Formula & Case & Functional & Remark & Magnetic moment within the NH2's atomic spheres (at 6.81 fs) [μB] & Magnetic moment within the NH2's atomic spheres (at 15.41 fs) [μB] & Magnetic moment within the NH2's atomic spheres (at 28.91 fs) [μB] & Magnetic moment within the NH2's atomic spheres (at 49.91 fs) [μB] \\
\hline
amorphous Si2N2O with 1.7 NH2, 3.4 OH and 3.4 NH per nm² & recoil ejection of NH2 from the surface, 5.7 eV center-of-mass recoil of NH2 along the outward normal, with its N atom 0.66 Å below the highest atom and 1 N-Si bond to the substrate, cell area 1.18 nm², T = 0 K, one trajectory & r2SCAN molecular dynamics & a learned potential made the glass & 0.00 & 0.00 & 0.46 & 0.57 \\